A surface Ir atom (bonded to 9 Ir, and to S of the adsorbate; 1.2 Å below the adsorbate-free surface's top heavy atom) beside intact adsorbed COS on O-covered Ir(111) (0.25 ML, fcc sites, 2×2) (adsorbed at an areal density of 0.98/nm²) was studied in RPBE ΔSCF on r2SCAN+rVV10 geometries (remark: its lab check passed, but had no case like this; at best metastable, as a reacted form is lower), where its core-level Ir 4f7/2 binding energy (from the Fermi level, calibrated to one measured line) equals 60.48 eV and its core-level Ir 4f7/2 binding-energy shift (relative to the substrate's own line) equals -0.33 eV.

Within DFT (LDA), La-doped wurtzite Zn0.67Mg0.33O with La on 8.33% of cation sites and charge-compensating vacancies on 4.17% of cation sites (zero stress, one Zn26Mg16La4O48 special quasirandom structure (SQS), single-domain) (remark: the same calculation in r2SCAN+rVV10 missed its lab check) is found to have a piezoelectric constant d33 of 19.1 pm/V, a piezoelectric constant d31 of -9.3 pm/V, a piezoelectric constant d15 of -22.9 pm/V and a piezoelectric constant d33,f of a clamped film (along c) of 8.54 pm/V.

F trapped at a vacancy of Si in TaSi2 [P6222] was studied in RPBE on rescaled r2SCAN geometries (remark: not checked against measurements), where its log10 of the vacancies per host atom needed to trap half of the F (100 °C) equals -36.1, its log10 of the vacancies per host atom needed to trap half of the F (400 °C) equals -20.2 and its log10 of the vacancies per host atom needed to trap half of the F (800 °C) equals -12.7.

Within r2SCAN + Kubo-Greenwood on PBEsol geometries, randomly distributed O interstitials in Al3Zr [No. 139] (D023 phase, concentration of 5.8 per 100 lattice sites, no thermal vibrations, isotropic average) (remark: not checked against measurements) is found to have a residual resistivity of 142 μΩ cm and a residual resistivity per defect concentration of 25 μΩ cm per % of sites.

Within ωB97M-V//ωB97X-D3(BJ), the gas-phase dissociative ionization e⁻ + AlMe2(iBu) → AlMe2⁺ + iBu + 2 e⁻ (remark: not checked against measurements) is found to have a thermochemical threshold energy at 0 K of 9.46 eV.

Within LC-ωPBE + transition-state theory with a kT/h prefactor, an As dangling bond (backed by two Ga) near the interface of Al2O3 on As-terminated GaAs(001) (0.7 Å into the GaAs from interface 1, the upper As-terminated (001) face of GaAs against Al2O3, total charge 0, reaction: among the atoms of As• + H2O, a step that breaks O-H and forms As-H and Al-O) (remark: one path at one site in one model; a more direct path may be much lower; the reactants have a lower arrangement; not checked against measurements) is found to have a log10 of the zero-point-corrected forward rate per second (at 125 °C) of 10.6 and a log10 of the zero-point-corrected forward rate per second (at 400 °C) of 11.8.

the complex of RhHCl2 with BH2Cl formed when RhCl3 and BH3 exchange ligands in the gas phase (singlet state) was studied in PW6B95-D3(BJ)//ωB97X-D3(BJ) (remark: not checked against measurements; a ground state's spin is unsure), where its enthalpy at 298 K relative to the separated reactants equals -234.7 kJ/mol.

Within ωB97M-V/SMD//B3LYP-D4, the fourth intermediate in the aqueous cleavage of the Si-N bond of Si(NH2)2F-NHSiH3 (a cluster model of silicon nitride) by NH3 (3 further explicit waters, etchant at 1 mol/L, associative path; at this point: adduct) is found to have a Si-N Wiberg bond order (bond to the leaving group) of 0.46, an intrinsic atomic orbital charge on the central Si of 1.76 e, an intrinsic atomic orbital charge on the leaving N of -0.95 e and a Si-O Wiberg bond order (new bond) of 0.62.

Within HSE06 on r2SCAN+rVV10 geometries, antiparallel bilayer HfS2 with AbC AcB stacking (stacking order: bottom → top, anions: uppercase) (remark: not checked against measurements) is found to have a theoretical band gap of 2.04 eV.

Within ωB97M-V//ωB97X-D3(BJ), the gas-phase dissociation CF3CH=CF2⁻ → CF3CCF2 + H⁻ (parent molecule: 1,1,3,3,3-pentafluoropropene) (remark: not checked against measurements) is found to have a dissociation energy at 0 K of 4.35 eV.

Within r2SCAN+rVV10, a Pca2_1 Hf0.5Zr0.5O2(001) ferroelectric capacitor with W(001) electrodes under short-circuit boundary conditions (8-cation-layer monodomain ordered-alloy film, abrupt interfaces, body-centered cubic tungsten strained to match, cubic fluorite as the polarization reference) (remark: not checked against measurements; the electrode is strained by up to 5.2%) is found to have an out-of-plane zero-field polarization of the structure in the film's middle (counted from cubic fluorite) of 57.7 μC/cm², an electric displacement field in the film's middle of 58.3 μC/cm² and an out-of-plane strain in the film's middle (relative to the bulk at the same in-plane lattice) of -0.1 %.

The I2 stacking fault on (0001) in BeO [P63mc] (under 3% compressive strain along the plane's normal, counting the work against that constant stress) was studied in DFT-r2SCAN, where its expansion normal to the fault equals 0.019 Å and its step in an electron's potential energy across the fault (going towards the cation face) equals -0.369 eV.

Within transition-state theory on optB88-vdW//r2SCAN+rVV10, H2 adsorbed on bare Cu(110) (1.08 nm² cell, gas at 10 Pa) (remark: not checked against measurements) is found to have a log10 of the equilibrium fractional coverage by the intact molecule, ignoring reactions (250 °C) of -10.1.

Interstitial Si in zinc-blende AlAs [F-43m] (charge +2, no free-carrier scattering) was studied in HSE06 (partly with r2SCAN force constants) + T-matrix and Boltzmann transport (remark: the same calculation in r2SCAN missed its lab check on dopants that give free carriers; the defect's scattering is probably a little low), where its lattice thermal conductivity at 300 K (1e17 defects/cm³) equals 99.3 W/(m K), its lattice thermal conductivity at 300 K (1e18 defects/cm³) equals 93.4 W/(m K), its lattice thermal conductivity at 300 K (1e19 defects/cm³) equals 67.8 W/(m K), its lattice thermal conductivity at 300 K (1e20 defects/cm³) equals 28.0 W/(m K) and its lattice thermal conductivity at 300 K (1e21 defects/cm³) equals 9.94 W/(m K).

Within PBEsol ΔSCF on r2SCAN geometries, the C_{O}-C_{O} complex in β-Ga2O3 (charge +2, on the O site with 3 Ga at 1.84 to 1.94 Å, atom: Ga with 3 O at 1.80 to 1.85 Å and 1 C at 2.01 Å, 2.0 Å from the defect) (remark: such values missed their lab check, which had only other elements) is found to have a core-level Ga 2p binding-energy shift (relative to the same site in the perfect crystal) of 0.95 eV and a core-level Ga 2p binding-energy shift (relative to the mean over Ga's sites in the perfect crystal) of 1.02 eV.

the gas-phase reaction Hf(iBu)4 → Hf(iBu)3 + iBu was studied in PBE0-D3(BJ) (remark: not checked against measurements), where its bond dissociation enthalpy at 298 K equals 315.1 kJ/mol and its reaction entropy at 298 K and 1 bar equals 206 J/(mol K).

Within transition-state theory on HSE06-D3(BJ)//r2SCAN+rVV10, bis(cyclopentadienyl)dihydridomolybdenum adsorbed on a full inhibitor layer of (dimethylamino)trimethylsilane (bound by SiMe3(NMe2) + H* → SiC3H9* + C2H7N; 2.7 per nm²), less one molecule per cell, on amorphous Al2O3 with 7.2 OH per 100 Å² of surface (supercell area 1.11 nm², p_gas = 10 Pa) (remark: not checked against measurements; one patch of a glass that a learned potential made; the slab has a lower form; with estimated vibrations) is found to have a log10 of the equilibrium fractional coverage by the intact molecule, ignoring reactions (250 °C) of -4.1.

The P_{C}-V_{Si} complex in 4H-SiC [No. 186] (on a hexagonal Si lattice site and a quasi-cubic C lattice site, total spin moment 1 μB in the 0 charge state and 0 μB in the -1 charge state) was studied in HISS (remark: the same atoms are lower as another defect; the spin is unsure; it has rearranged away from the named sites; one charge would lose its carrier to a band; the carrier changes its orbital on the way; one vibration describes it poorly; from an extrapolated curve; such barriers missed their lab check, and real ones can be far lower), where its classical capture barrier from the configuration-coordinate curves (electron capture at charge 0) equals 1.73 eV.

the gas-phase reaction AlMeCl2 → AlCl2 + Me was studied in a collision-limit estimate on CCSD(T)//PBE0-D3(BJ) (remark: not checked against measurements), where its log10 of an upper bound on the high-pressure rate constant in s⁻¹ (200 °C) equals -20.5, its log10 of an upper bound on the high-pressure rate constant in s⁻¹ (300 °C) equals -13.8 and its log10 of an upper bound on the high-pressure rate constant in s⁻¹ (400 °C) equals -9.0.

An In atom (bonded to 5 O; 3.63 Å from the defect) at interstitial H (charge +1; as a hydroxyl; nearest metals Zn at 2.5 Å, In at 2.6 Å, In at 2.6 Å, In at 2.7 Å and Ga at 2.9 Å) in amorphous InGaZnO4 of low density (5.53 g/cm³) was studied in HSE06 on r2SCAN geometries (remark: such values missed their lab check, which had only other elements; a learned potential made the glass), where its quadrupole coupling C_Q of ¹¹⁵In equals -125 MHz.

HfCl4 adsorbed on a full inhibitor layer of (dimethylamino)trimethylsilane (bound by SiMe3(NMe2) + H* → SiC3H9* + C2H7N; 2.8 per nm²) on amorphous SiO2 with 4.1 OH per 100 Å² of surface (1.45 nm² of surface per supercell) was studied in transition-state theory on r2SCAN+rVV10 (remark: not checked against measurements; one patch of a glass that a learned potential made; the slab has a lower form; with estimated vibrations), where its Arrhenius activation energy of molecular desorption (250 °C) equals 0.41 eV, its log10 of the prefactor of molecular desorption in s⁻¹ (250 °C) equals 16.5, its log10 of the rate constant of molecular desorption in s⁻¹ (150 °C) equals 11.5, its log10 of the rate constant of molecular desorption in s⁻¹ (250 °C) equals 12.5 and its log10 of the rate constant of molecular desorption in s⁻¹ (350 °C) equals 13.1.

the polar Pca2₁ phase of HfO2 with 6.25 cat.% Ba and compensating vacancies on 3.12% of O sites (biaxially strained (0%) (001) film, one Hf30Ba2O62 special quasi-random supercell, monodomain state, direction 1 the long axis and direction 3 the polar axis, with P measured from fluorite) was studied in DFT (LDA) (remark: not checked against measurements), where its piezoelectric constant d33,f of a clamped film (along its normal) equals -4.70 pm/V.

Within DFT-PBEsol, interstitial N at the coincidence interface of tetragonal MoSi2(110) with N-terminated WC-type TaN(0001) (one solute atom per 0.71 nm², matched at 4:9 surface cells, rotated by 0.1°, TaN strained by 2.8% and 2.5%) (remark: not checked against measurements; an idealized interface, with no sites tried inside the TaN) is found to have a segregation energy from an interstitial site in bulk MoSi2 (negative if bound) (most stable site) of -3.34 eV.

the Br⁻ + AsF⁺ ion-pair channel of gas-phase AsFBr under electron impact was studied in r2SCAN-D4//ωB97X-D3(BJ) (remark: not checked against measurements), where its thermochemical threshold energy at 0 K equals 9.02 eV.

Within rev-vdW-DF2, CHCHCCCHO adsorbed on Mo(321) is found to have a net Bader charge on the adsorbate of -2.38 e, a work function change on adsorption (one adsorbate per 1.11 nm²) of -0.25 eV and a highest harmonic wavenumber of the adsorbate of 3026 cm-1.

the loss of O⁻ from GeO(OH)2 on gas-phase electron attachment to leave neutral Ge(OH)2 was studied in ωB97M-V//ωB97X-D3(BJ) (remark: not checked against measurements), where its thermochemical threshold energy at 0 K equals 1.86 eV.

the electrochemical reduction of [Sb(OH)4(H2O)2]⁺(aq) by 2 e⁻ to give [Sb(OH)4]⁻(aq) with loss of 2 H2O was studied in ωB97M-V/SMD//B3LYP-D4 with no outer waters and a literature proton hydration energy (remark: this method missed its lab check; the method's mean absolute error on like measurements is 0.49 V), where its standard reduction potential vs SHE equals 0.56 V.

The reaction Mo(MeCp)(CO)2(NO) → O* + C8H7MoNO2* (Mo(MeCp)(CO)2(NO) = dicarbonyl(methylcyclopentadienyl)(nitrosyl)molybdenum) at a full inhibitor layer of bis(dimethylamino)dimethylsilane (bound by SiMe2(NMe2)2 → SiC4H12N* + C2H6N*; 1.3 per nm²), less one molecule per cell, on bare W(110) slab (supercell area 1.48 nm², p_gas = 10 Pa) was studied in transition-state theory on optB88-vdW//r2SCAN+rVV10 (remark: not checked against measurements; an upper limit; with estimated vibrations), where its log10 of the net rate per site in s⁻¹, ignoring competing reactions (150 °C) equals 4.2, its log10 of the net rate per site in s⁻¹, ignoring competing reactions (250 °C) equals 4.2 and its log10 of the net rate per site in s⁻¹, ignoring competing reactions (350 °C) equals 4.1.

Within LC-ωPBE-D3(BJ)/SMD//B3LYP-D4, zinc–oxygen bond breaking in Zn(OH)(H2O)2–OIn(OH)2(H2O) on reaction with H3PO4 in water (cluster model of an oxide of indium, gallium, zinc or tin, for example IGZO or ITO) (plus 3 explicit H2O, etchant conc. 1 M, route beginning with attachment of the incoming group to the metal) (remark: this method missed its lab check; the metal has fewer neighbors than in many solids, so may react far more easily than its film; the metal may hold too few waters; ωB97M-V's barriers on metals are below measured ones; forms with a further bridge, which can be much lower, were left out) is found to have a Gibbs energy barrier at 25 °C (largest rise from the reactants or any minimum reached first) of 27.7 kJ/mol and a log10 of the Eyring rate per bond in s⁻¹ (25 °C, 1 mol/L of etchant) of 7.9.

Within r2SCAN+rVV10//rev-vdW-DF2, solid W(C3H5N)(MeCN)Cl4 (C3H5N has SMILES C=CC[N-2]) (molecular crystal, space group P21, 2 formula units per primitive cell, an ordered model of a disordered crystal) (remark: the same calculation in rev-vdW-DF2 missed its lab check on differences between like compounds; a free molecule has an imaginary mode) is found to have a static sublimation energy (no vibrations) of 144.1 kJ/mol and a sublimation enthalpy at 298 K of 139.9 kJ/mol.

Si-N bond breaking by HF2⁻ (aqueous, SiO_xN_y cluster model Si(OSiH3)2(NH2)-NHSiH3) (3 extra explicit H2O, [etchant] = 1 M, associative pathway) was studied in ωB97M-V/SMD//B3LYP-D4 (remark: this method missed its lab check; probably overstates the barrier, as another protonated group would leave first; ωB97M-V's Si-N barriers are far below those from measured etch rates), where its Gibbs energy barrier at 25 °C (largest rise from the reactants or any minimum reached first) equals 43.9 kJ/mol and its log10 of the Eyring rate per bond in s⁻¹ (25 °C, 1 mol/L of etchant) equals 5.1.

the gas-phase dissociative electron attachment e⁻ + HNMe2 → NHMe⁻ + CH3 (parent molecule: dimethylamine) was studied in ωB97M-V//ωB97X-D3(BJ) (remark: not checked against measurements), where its thermochemical threshold energy at 0 K equals 3.04 eV.